Computed values

[r2SCAN+rVV10] trigonal CsLiNpCl6 [P-31c]: E_hull = 37 meV per atom, cohesive energy (E_coh) = 3.93 eV per atom, crystal density = 3.27 g/cm^3, DFT+SOC formation energy = -2.243 eV per atom